compound & space group & system & method & remark & result \\
\hline
TiMo8 & I4/mmm & neutral Mo vacancy (next to 6 Mo and 2 Ti), 27-atom cell & DFT (PBEsol) & - & electronic density of states near the Fermi level (within about 0.4 eV) 0.722 states/eV per atom \\
EuMn$_2$As$_2$ & P$\bar{3}$m1 & neutral boron at an interstitial site (B$_{\mathrm{i}}$), 30-atom cell & hybrid DFT (HSE06) & - & electronic density of states near the Fermi level (within about 0.4 eV) 0.170 states/eV per atom; cell spin magnetic moment 0.001 Bohr magnetons; largest on-site spin moment 6.907 Bohr magnetons \\
YGa & Cmcm & - & SCAN+rVV10 & - & electronic density of states near the Fermi level (within about 0.4 eV) 0.742 states/eV per atom \\
CaAg$_2$TeSe$_4$ & Imma & neutral silver vacancy defect (Vac$_{\mathrm{Ag}}$) (site 1 of 2), 32-atom cell & HSE03 & - & electronic density of states near the Fermi level (within about 0.4 eV) 0.282 states/eV per atom \\
ordered ScP$_{0.5}$As$_{0.5}$ & R$\bar{3}$m & neutral arsenic vacancy defect (Vac$_{\mathrm{As}}$), 28-atom cell & TM & - & electronic density of states near the Fermi level (within about 0.4 eV) 0.258 states/eV per atom \\
NiCu$_6$ & P$\bar{1}$ & - & r2SCAN+rVV10 & - & electronic density of states near the Fermi level (within about 0.4 eV) 0.456 states/eV per atom \\
Fe$_3$Co$_7$ & P$\bar{6}$m2 & zinc atom occupying a cobalt lattice site (Zn$_{\mathrm{Co}}$) (site 1 of 4), 14.3% Zn & optB86b-vdW & - & electronic density of states near the Fermi level (within about 0.4 eV) 1.266 states/eV per atom; spin polarization ratio near the Fermi energy -14.82 %; cell spin magnetic moment 14.55 Bohr magnetons; largest on-site spin moment 2.039 Bohr magnetons \\
WNbTa$_{4}$P$_{6}$ & Imm2 & - & optPBE-vdW & - & electronic density of states near the Fermi level (within about 0.4 eV) 0.244 states/eV per atom \\
HfNiAl & P-62m & Ag substituting for Ni (6-fold site), 1 in 9 & WC & - & electronic density of states near the Fermi level (within about 0.4 eV) 0.468 states/eV per atom \\
Ba2Au3Zn4Ge & P-4m2 & Ag substituting for Au (5-fold site), 6.67% Ag & BEEF-vdW & - & electronic density of states near the Fermi level (within about 0.4 eV) 0.487 states/eV per atom \\
YRh3Sn2 & P6mm & - & r2SCAN+SOC & - & electronic density of states near the Fermi level (within about 0.4 eV) 0.315 states/eV per atom \\
MgGa & P$\bar{1}$ & - & DFT (r2SCAN) & - & electronic density of states near the Fermi level (within about 0.4 eV) 0.290 states/eV per atom \\
CdSn$_2$Te$_3$ & I4/mmm & neutral cadmium vacancy defect (Vac$_{\mathrm{Cd}}$), 30-atom cell & hybrid DFT (HSE06) & - & electronic density of states near the Fermi level (within about 0.4 eV) 0.243 states/eV per atom \\
Y4AsTe3 & Cmmm & Ni substituting for As, 1 in 4 & HSEsol & - & electronic density of states near the Fermi level (within about 0.4 eV) 0.365 states/eV per atom \\
MgRh$_6$SiAs$_3$ & P$\bar{6}$m2 & neutral silicon-on-arsenic antisite (Si$_{\mathrm{As}}$), 33-atom cell & hybrid DFT (HSE06) & - & electronic density of states near the Fermi level (within about 0.4 eV) 0.304 states/eV per atom \\
Sr$_3$Cu$_9$Al$_2$ & C2/m & nickel atom occupying a copper lattice site (Ni$_{\mathrm{Cu}}$) (4-fold site), 1 in 18 & hybrid DFT (HSE06) & - & electronic density of states near the Fermi level (within about 0.4 eV) 0.357 states/eV per atom \\
Cr3Si4 & I4/mmm & - & DFT (r2SCAN) & - & electronic density of states near the Fermi level (within about 0.4 eV) 0.359 states/eV per atom \\
MoSn$_3$S$_4$Te$_4$ & Cm & bismuth atom occupying a tellurium lattice site (Bi$_{\mathrm{Te}}$) (4-fold site), 1 in 8 & DFT (PBEsol) & - & electronic density of states near the Fermi level (within about 0.4 eV) 0.474 states/eV per atom \\
Nb5Te4 & I4/m & Ge substituting for Nb (12-fold site), 1 in 15 & HSEsol & doubtful: the cells may differ in a second way, such as a distortion that only some of them made, so their differences needn't come from the stated change & electronic density of states near the Fermi level (within about 0.4 eV) 0.211 states/eV per atom \\
Mo3SnS4Se4 & P3m1 & P substituting for S (site 2 of 4), 1 in 12 & rVV10 & - & electronic density of states near the Fermi level (within about 0.4 eV) 0.308 states/eV per atom \\
2H-VSe2 & P63/mmc & neutral O interstitial, 24-atom cell & rVV10 & doubtful: the moment doesn't fit the electron count, so bands are partly filled on this k-mesh & electronic density of states near the Fermi level (within about 0.4 eV) 0.582 states/eV per atom; spin polarization ratio near the Fermi energy -7.61 %; cell spin magnetic moment 5.895 Bohr magnetons; largest on-site spin moment 1.014 Bohr magnetons \\
YAgIn$_5$ & P4/mmm & zinc atom occupying an indium lattice site (Zn$_{\mathrm{In}}$) (12-fold site), 1 in 20 & DFT (r2SCAN) & - & electronic density of states near the Fermi level (within about 0.4 eV) 0.386 states/eV per atom \\
Y$_2$PtZn$_5$ & P2$_1$/m & neutral zinc-on-platinum antisite (Zn$_{\mathrm{Pt}}$), 32-atom cell & DFT (PBEsol) & - & electronic density of states near the Fermi level (within about 0.4 eV) 0.509 states/eV per atom \\
Al$_3$B$_4$N$_6$As & R3m & - & SOGGA11 & - & electronic density of states near the Fermi level (within about 0.4 eV) 0.057 states/eV per atom \\